{"compound": "an adlayer of atomic I on Si-terminated MnP-type RhSi(011) (axes b < a < c)", "system": "1.58 nm² cell", "method": "rev-vdW-DF2", "eΦ at an adsorbate coverage of 10.1 per nm² [eV]": 4.95, "average QTAIM (Bader) charge per adsorbate at 10.1 nm⁻² [e]": -0.16}
{"compound": "W", "space_group": "Im3̄m, No. 229", "system": "free-standing (111) nanofilm (thickness 1.83 nm), 20 monolayers", "method": "r2SCAN", "remark": "this method missed its lab check on elements' work functions", "work function [eV]": 4.23}
{"compound": "TiSi2", "space_group": "Cmcm", "system": "free-standing 0.53 nm thick (001) film, 3 atomic layers", "method": "r2SCAN", "remark": "this method missed its lab check on elements' work functions", "work function [eV]": 4.49}
{"compound": "MoSi2", "space_group": "I4/mmm", "system": "free-standing 0.59 nm thick (101) film, 6 atomic layers, both faces Si-terminated and cut 0.99 Å above the next Mo layer", "method": "PBEsol on rescaled r2SCAN geometries", "remark": "this method missed its lab check on elements' work functions", "work function [eV]": 4.99}
{"compound": "native-oxide model for ruthenium consisting of a disordered RuO₂ layer on Ru(0001) with 3.8 OH per square nanometre", "system": "A = 1.57 nm² per cell", "method": "r2SCAN+rVV10", "remark": "one patch of a glass that a learned potential made", "work function [eV]": 5.54}
{"compound": "CH₃O adlayer/β-Mo₂N(001) (Mo/N-terminated)", "system": "in-plane cell area 1.08 nm²", "method": "rev-vdW-DF2", "eΦ at an adsorbate coverage of 0.9 per nm² [eV]": 4.07, "average QTAIM (Bader) charge per adsorbate at 0.9 nm⁻² [e]": -0.55, "eΦ at an adsorbate coverage of 2.8 per nm² [eV]": 3.61, "average QTAIM (Bader) charge per adsorbate at 2.8 nm⁻² [e]": -0.61, "eΦ at an adsorbate coverage of 4.6 per nm² [eV]": 3.37, "average QTAIM (Bader) charge per adsorbate at 4.6 nm⁻² [e]": -0.62}
{"compound": "layer of F adatoms on the (0001) surface of Ti₅Si₃ with mixed Si-Ti termination", "system": "in-plane cell area 1.44 nm²", "method": "rev-vdW-DF2", "eΦ at an adsorbate coverage of 4.2 per nm² [eV]": 5.31, "average QTAIM (Bader) charge per adsorbate at 4.2 nm⁻² [e]": -0.70, "eΦ at an adsorbate coverage of 6.3 per nm² [eV]": 6.15, "average QTAIM (Bader) charge per adsorbate at 6.3 nm⁻² [e]": -0.66, "eΦ at an adsorbate coverage of 8.3 per nm² [eV]": 6.86}
{"compound": "NiSi₂", "space_group": "Fm3̄m, No. 225", "system": "freestanding NW (wire axis ∥ [110], D = 0.81 nm), modeled as a periodic Ni₅Si₁₀ cell of 15 atoms", "method": "PBEsol on rescaled r2SCAN geometries", "remark": "this method missed its lab check on elements' work functions; run without spin, though it may be magnetic", "work function [eV]": 4.64}